First-principles data

Calculations on Zr_Si in RhSi(011) (MnP type, Si termination, depth 4.2 Å) (lattice parameters b < a < c) with rev-vdW-DF2 (remark: a whole plane shifted sideways, so it may depend on the slab's size) yield a h_Zr above the clean-surface top atomic plane of -4.24 Å, an off-centre displacement of the zirconium atom of 0.64 Å, a Zr–Rh nearest-neighbour distance of 2.50 Å, a Zr–Si nearest-neighbour distance of 2.88 Å, a Bader effective charge of Zr of 1.57 e and a largest host-lattice atomic displacement u_max of 0.71 Å.